Simulation summary

## V_O + 2 H near the a-HfO2/a-In2O3 interface, 0.0 Å into the a-HfO2 from interface 1
r2SCAN results
remark: one site in one model; a lower structure may be missing; the passivant doesn't stay bonded at the defect; a nearby site is lower; a lower state of another sort isn't counted; its depth differs with its charge; not checked against measurements
E_bind (>0 if bound) with respect to 2 separate H_i at 5.4 Å inside a-HfO2, E_F at the a-In2O3 valence-band maximum: 0.18 eV
E_B (bound if positive) relative to 2 separate interstitial H atoms at 5.4 Å in a-HfO2, for E_F = E_midgap(a-In2O3): 0.18 eV
binding energy relative to 2 separated H interstitials 5.4 Å deep in amorphous HfO2 (positive for binding), with the Fermi level at the a-In2O3 CBM: 0.18 eV